With DFT-r2SCAN, we obtain for Nb2FeIn (P4/mmm) a σ_abs/V for a small spherical nanoparticle in water at λ = 400–700 nm of 10 μm²/μm³ and a σ_abs/V for a small spherical nanoparticle in water at λ = 700–1350 nm of 4.0 μm²/μm³.
Calculations on Sr2PdPt4Si3 (P-4m2, tetragonal) with DFT-r2SCAN yield a stiffness matrix element C11 of 158 GPa, a stiffness matrix element C12 of 91.8 GPa, a stiffness matrix element C13 of 124 GPa, a stiffness matrix element C33 of 177 GPa and a stiffness matrix element C66 of 13.1 GPa.
Calculations on Tl2ICl (R3m) with DFT-HSE06 yield a calculated VBM–CBM gap of 2.7 eV.
Calculations on CrTiO4 (P21/c, monoclinic) with r2SCAN+U yield a plasma energy ħω_p of 0.59 eV, an rms electron group velocity at E_F of 1.53 ×10⁵ m/s, a product of electrical resistivity ρ and carrier mean free path λ of 242 ×10⁻¹⁶ Ω m², a min. plasma freq. of 0.34 eV, a ħω_p (max) of 0.79 eV and a product of resistivity and electron mean free path along the most favourable axis of 149 ×10⁻¹⁶ Ω m².